DFT results

Compound	Symmetry	System	lab value	Method	Remark	Result
PbCuTe2	P4/mmm, no. 123	-	-	DFT (PBE)	doubtful	avg. Fermi velocity vF 4.927 10⁵ m/s
beta-Si3N4	P63/m	started as P63	Si3N4 (c (cubic), Fd-3m): band gap 4.8 eV	DFT (PBE)	-	calculated minimum direct energy gap 4.452 eV
YLuSe2F2	R-3m	-1.6% biaxial strain in the (0001) plane	-	DFT (PBE)	-	V/N 20.5 Å3/atom
W2MoReS8	Pmm2	+1.5% uniaxial strain along [100], other dimensions held	-	PBE+D3(BJ)	-	mean nearest-neighbour distance 2.396 Å; shortest Re–neighbor distance in the first coordination shell 2.365 Å; distance from rhenium to the furthest atom in its first coordination sphere 2.407 Å
V6GaSn4	R-3m, no. 166	-	-	DFT (PBE)	-	maximum atom-resolved spin moment 0.000 Bohr magnetons
Mg2Zn3O5	R3m, no. 160	6 GPa	-	DFT (PBE)	-	lattice constant a 3.224 Å; unit-cell parameter c 39.23 Å; D_calc 4.581 g/cc; mean nearest-neighbour distance 1.964 Å; shortest Mg–neighbor distance in the first coordination shell 1.956 Å; distance from magnesium to the furthest atom in its first coordination sphere 1.961 Å
Pb4S2SeTe	P2/m	-	-	DFT (PBE)	-	V/N 29.8 Å3/atom
InS	-	2D sheet, under an in-plane biaxial strain of -0.75%	-	PET-OMat-S (machine-learned potential)	-	lowest zone-center optical phonon frequency (negative if imaginary) 30.65 cm⁻¹